{"compound": "PbGe", "space_group": "F-43m", "system": "(110) surface, 9.1 Å slab", "method": "DFT-LDA", "work function [eV]": 4.46}
{"compound": "TaAsP", "system": "(100) film, about 12 Å thick (on the ordered crystal's own axes), with Bi for the outermost As", "method": "HSE03", "remark": "doubtful: this k-mesh is coarse for a metal", "work function [eV]": 4.46}
{"compound": "VW2CN2", "space_group": "Amm2", "system": "(010) surface, 5.7 Å slab", "method": "GGA-PBEsol", "work function [eV]": 4.51}
{"compound": "AuAg2", "space_group": "P-3m1", "system": "(0001) surface, 21.7 Å film", "method": "GGA-PBE", "work function [eV]": 4.53}
{"compound": "B2NP", "space_group": "R3m", "system": "(11-20) surface, 10.1 Å slab", "method": "PW91", "remark": "doubtful", "work function [eV]": 4.71}
{"compound": "CuMnSe2", "space_group": "R-3m", "system": "(11-20) surface, 7.4 Å slab", "method": "GGA-PBE", "work function [eV]": 4.79}
{"compound": "Zr2Ag", "space_group": "I4/mmm", "system": "(001) surface, 11.9 Å film", "method": "GGA-PBE", "work function [eV]": 3.85}
{"compound": "FeSb2", "system": "(001) surface slab, approximately 8 Å thick", "method": "r²SCAN", "work function [eV]": 4.39}
{"compound": "IrNiSi2", "space_group": "Pmn2_1", "system": "(100) surface, 7.0 Å slab", "method": "GGA-PBE", "work function [eV]": 4.85}
{"compound": "rock-salt CdO", "system": "(001) surface, 11.6 Å slab", "method": "PW91", "remark": "doubtful", "work function [eV]": 4.84}
{"compound": "orthorhombic PtSi", "space_group": "Pnma", "system": "(010) surface, 3.6 Å film", "method": "GGA-PBEsol", "work function [eV]": 5.02, "experimental value": "PtSi (Pnma): work function = 5.4 eV (approximate mid-value of reported values)"}
{"compound": "Co", "system": "(111) surface slab, approximately 10 Å thick", "method": "vdW-DF", "work function [eV]": 4.88}
{"compound": "MnGa", "space_group": "P213", "system": "(001) surface, 9.4 Å film", "method": "GGA-PBEsol", "work function [eV]": 4.33}
{"compound": "fcc Ni", "system": "(111) surface, 8.1 Å slab", "method": "r²SCAN", "work function [eV]": 4.90, "experimental value": "work function = 5.35 eV (fcc, single crystal, (111) face, photoemission)"}
{"compound": "WSiC2", "space_group": "P6_3mc", "system": "(10-10) surface, 5.4 Å slab", "method": "GGA-PBE", "work function [eV]": 4.67}
{"compound": "Cu2Sb-type MnAlGe", "space_group": "P4/nmm", "system": "(100) surface, 3.9 Å slab", "method": "vdW-DF2", "work function [eV]": 4.31}